[HSE06 on r²SCAN geometries] amorphous In-Ga oxide (In:Ga = 1:5), Ga atom (bonded to 5 O at 1.83 to 2.31 Å), defect-free, quenched sample 7 (remark: such values missed their lab check; a learned potential made the glass; the sign means little, as η is near 1): nuclear quadrupole coupling constant C_Q of ⁷¹Ga = -11.2 MHz
[HSE06 on r²SCAN geometries] amorphous GaZnO_x (Ga/Zn = 2/1), Ga atom (bonded to 4 O at 1.83 to 1.88 Å) (the higher in coupling of 2 such), melt-quench model no. 8, without defects (remark: such values missed their lab check; a learned potential made the glass): nuclear quadrupole coupling constant C_Q of ⁷¹Ga = 15.4 MHz